Calculated properties

When Ge₂O₈SiZr (space group Cmmm) (-1.6% biaxial strain in the (001) plane) is calculated with PET-MAD-S 1.6+D3(BJ) (machine-learned potential), the total energy per atom referenced to zero strain is 6.569 meV atom⁻¹ and the mean in-plane stress σ∥ (positive = tensile) is -7.029 GPa.
We ran optB88-vdW on rhombohedral tungsten(IV) sulfide (+2% biaxial strain in the (10-10) plane, other dimensions held) and found that its total energy per atom referenced to zero strain is 6.931 meV atom⁻¹ and its mean in-plane stress σ∥ (positive = tensile) is 2.870 GPa.